When ZrBeB6 in Fm-3m is calculated with GGA-PBE, the mean atomic volume is 17 Å³ per atom.
We ran r²SCAN+rVV10 on Cl6Cs2KLu in Fm-3m, #225 and found that its magnetization M is 0.0 μB/atom.